Computed values

RPBE//rev-vdW-DF2 run on reaction Me-amd* → CH3CNCH3* + CH3N* on Al-terminated Ni2Al3(10-11), Me-amd: N,N'-dimethylacetamidinate finished: ETS − EIS, with the adsorbed reactant as initial state = 0.84 eV
DFT (r2SCAN) run on Ta replacing Cu at the Σ5 (310) symmetric tilt boundary about [001] in the θ phase CuAl2, one solute atom per 0.91 nm² (remark: not checked against measurements; a lower, rearranged form isn't counted; may depend strongly on the coverage) finished: solute-induced change in the work of separation per solute atom in the Rice-Wang model, lowest-energy site on either fracture surface (negative = embrittling) = -0.11 eV, change in work of separation per unit area (solute at its most stable site on either fracture surface) = -0.02 J/m^2, free-surface segregation energy ΔE_seg^FS in CuAl2, relative to the solute on a substitutional bulk site, for the most stable site on either fracture surface (negative = segregation favored) = -0.76 eV
rev-vdW-DF2//r2SCAN+rVV10 run on clean Ge(001)-(2×1) apart from the reaction site, reaction CH2* → CH* + H* (decomposition of an adsorbed fragment; the group's H moves to a surface Ge atom that is two bonds from its site) bridging the two atoms of one dimer (Ge and Ge), 2.56 nm² cell (remark: not checked against measurements; other bonds change too; the initial surface has a lower form; the surface rearranged as it relaxed) finished: energy of the products relative to the reactants = 1.22 eV
HISS run on O vacancy near the interface of a-Al2O3 on In2O3(001) in the bixbyite (Ia-3) structure, 4.1 Å into the amorphous Al2O3 from interface 2, at a site bonded to 3 Al (remark: one site in one model; shallow levels aren't counted; a nearby site is lower; a lower state of another sort isn't counted; a lower structure may be missing) finished: thermodynamically stable charge state for all Fermi levels in the gap of bixbyite In2O3 = 2 e
DFT (r2SCAN) run on monoclinic ZrO2 (space group No. 14), chlorine–yttrium complex (Cl_{O}–Y_{Zr}), in its lowest form at each charge (remark: not checked against measurements) finished: algebraically smallest eigenvalue of Pij, the elastic dipole tensor, in the 0 charge state (positive if the crystal expands) = 2.8 eV, middle principal value of the elastic dipole tensor Pij at q = 0 (positive = expands the crystal) = 12.3 eV, elastic dipole tensor, max. principal value (q = 0, > 0 for expansion) = 28.5 eV
LAK on r2SCAN geometries run on a-In-Zn-O (cation ratio In:Zn = 2:1), In atom (bonded to 6 O; 3.32 Å from the defect) at an O vacancy holding one H (charge -1; as H on metal; the missing O was bonded to 3 In; nearest metals In at 1.7 Å, In at 1.9 Å, In at 2.2 Å, In at 3.3 Å and In at 3.7 Å) (remark: such values missed their lab check, which had only other elements; a learned potential made the glass; it may ionize in a larger cell; metals trap two of the electrons, and in HSE06 such forms are almost never as stable as charge +1) finished: C_Q (e²qQ/h) of ¹¹⁵In = 187 MHz
DFT-PBEsol run on F_i in a supercell of m-HfO2(001) between TiN(111) electrode slabs, 1.3 Å from the electrode's outer plane at interface 1, 6.3×10¹³ per cm² (remark: one site in one model; not checked against measurements) finished: defect formation energy at the electrode Fermi level, referenced to F2 molecules = -4.23 eV
r2SCAN+rVV10 run on hydroxylated monoclinic HfO2 (-111) with terminal OH, bridging OH and H2O densities of 2.3, 2.3 and 2.3 nm⁻² respectively, reaction O-H* + ZnEt2 → O-ZnEt* + C2H6 (first ligand exchange), 1.31 nm² cell (remark: not checked against measurements) finished: precursor-state adsorption energy before reaction (negative = bound) = -1.15 eV, best-site reaction energy including product desorption, from separated reactants to separated products (best of the sites found) = -2.01 eV
DFT (r2SCAN) run on TiSi (space group Pnma), Cu migration by the vacancy mechanism, on Si's site, paired with a vacancy of Si, axes b < c < a (remark: not checked against measurements; an upper bound; activation energies built on it missed their lab check) finished: migration energy along [010] = 2.97 eV, upper limit on the migration energy for diffusion in all three dimensions = 2.99 eV
hybrid DFT (HSE06) run on Al2O3 film on the Ge(001) substrate, O atom (bonded to 4 Al at 1.79 to 2.08 Å; 2.5 Å from the defect's centre; 2.9 Å into the amorphous Al2O3 from the interface) at an O vacancy (charge +2; 3.5 Å into the amorphous Al2O3 from the interface) in a stack (remark: one small model of the interface; includes a wider rearrangement of the stack) finished: IAO partial charge on O in the ground state = -0.90 e
LAK on r2SCAN geometries run on a-In-Zn-O (cation ratio In:Zn = 5:1), O atom (bonded to 4 In; 2.96 Å from the defect) at an O vacancy (charge 0; the missing O was bonded to 3 In; nearest metals In at 1.7 Å, In at 1.8 Å, In at 2.1 Å, In at 3.5 Å and In at 3.8 Å) (remark: such values missed their lab check; a learned potential made the glass; it may ionize in a larger cell) finished: ¹⁷O C_Q = 2.31 MHz
HISS run on F on O's site in amorphous In-Ga-Zn oxide (In:Ga:Zn = 1:3:6), at an O site originally bonded to Ga at 1.83 Å, Zn at 1.94 Å, Zn at 1.94 Å, Zn at 2.40 Å, Fermi level at the conduction band minimum, against ½F2 and ½O2 (remark: a learned potential made the glass; not checked against measurements; one site in one model) finished: energy of formation for charge state +1 = -0.17 eV
PBEsol on r2SCAN geometries run on Nb2N (niobium nitride) (space group No. 162), antimony interstitial (Sb_{i}) (remark: not checked against measurements; a lower, disordered structure isn't counted; it pushes an atom of N off its site) finished: dissolution energy of Sb, referenced to bulk Sb = 8.13 eV
hybrid DFT (HSE06) run on polar orthorhombic (Pca21) ZrO2 with Ca on 6.25% of the cation sites and Ta on 12.5% of the cation sites, stress-free, one quasi-random Zr26Ta4Ca2O64 cell (remark: not checked against measurements) finished: Hill-averaged bulk modulus = 190 GPa, polycrystalline shear modulus in the Hill approximation = 98 GPa
CCSD(T)//ωB97X-D3(BJ) run on gas-phase ion-pair formation e⁻ + MnCp(OH) → Mn(OH)⁺ + Cp⁻ + e⁻ (remark: not checked against measurements) finished: thermochemical threshold at 0 K = 9.11 eV
RPBE on r2SCAN geometries run on V2AlC (vanadium aluminum carbide) (space group No. 194), vacancy-mediated migration of hafnium, on Al's site, paired with a vacancy of Al (remark: the same calculation in r2SCAN missed its lab check) finished: Q at fixed vacancy concentration = 0.85 eV